DFT results

r2SCAN meta-GGA gives Sb substituting for Si (site 3 of 5) in Ge3Si5 (P2/m) (1 in 20) a computed width of the largest electronic gap close to E$_F$ of 0.376 eV and a computed gap between the highest occupied and lowest unoccupied levels of 0.000 eV. r2SCAN meta-GGA gives a substitutional Ge impurity at the C site (site 4 of 4) in NbTa$_7$C$_4$ (P3m1) (1 in 16) a computed gap between the highest occupied and lowest unoccupied levels of 0.000 eV. PET-OMAD-S (machine-learned potential) gives Mo$_5$Nb$_3$ (Im$\bar{3}$m) an E$_{form}$ of -0.09 eV per atom. PET-OMat-S (machine-learned potential) gives BaCaNi4Ge2 (P-6m2) a stiffness matrix element C44 of 14.69 GPa, a Hill-averaged Poisson ratio of 0.303, an aggregate compressional wave velocity V$_P$ of 4.272 km/s, a polycrystalline shear wave velocity of 2.270 km/s and an elastic Debye temperature θ$_D$ of 281.7 K. DFT (PBEsol) gives a neutral vacant Ge site in Al$_4$NiLaGe$_2$ (R$\bar{3}$m) (32-atom cell, from the pure elements) a formation energy E$_f$ of 2.04 eV. MS-B86bl gives the Fe$_3$As(111) surface (Pm$\bar{3}$m) (4.1 Å film) a total magnetic moment per atom of 1.85 μ_B/atom. SevenNet-l3i5 (machine-learned potential) gives the CoTiSi$_4$(11$\bar{2}$0) surface (R$\bar{3}$m) (7.2 Å film) a specific surface energy of 1.57 J/m2. DFT (PBEsol) gives a neutral vacant O site (2-fold site) in rubidium difluoroiodate (Pca2$_1$) (24-atom cell, from the pure elements) a formation energy E$_f$ of 1.61 eV. DFT (PBEsol) gives the (10-11) surface of Nb7Ir6 (R-3m) (13.4 Å film) a density of electronic states g(E) within roughly 0.2 eV on either side of the Fermi level of 1.025 states/eV per atom. LAK gives the (110) surface of KNa2P (Fm-3m) (5.1 Å film) an electron affinity χ of 2.03 eV. DFT (PBEsol) gives ZnAu$_2$At$_4$ (I$\bar{4}$2m) an E$_{form}$ of -0.21 eV per atom. DFT (PBEsol) gives the Ti$_2$Hf$_3$N$_5$(110) surface (I4/mmm) (8.8 Å film) an electron work function of 2.34 eV. r2SCAN meta-GGA gives the GaCoRhFe(110) surface (F$\bar{4}$3m) (6.2 Å film) an electron work function of 4.66 eV. r2SCAN+SOC predicts that Ag4TeO5 (I4/m) (remark: doubtful: the gap is so narrow that the bands may be crossed or inverted) has a computed minimum vertical band gap of 0.266 eV. MACE-MPA-0 (machine-learned potential) gives a freestanding sheet of Ti$_2$Hf$_2$Se$_7$Te (Pm) (1 layer) (remark: doubtful: it includes the strain energy of another functional's geometry) an E$_{form}$ of -1.17 eV per atom. PBEsol+D3 gives a substitutional Te impurity at the S site (site 7 of 7) in Pb$_5$Mg$_3$S$_7$Se (Cm) (1 in 21) a computed gap between the highest occupied and lowest unoccupied levels of 0.035 eV.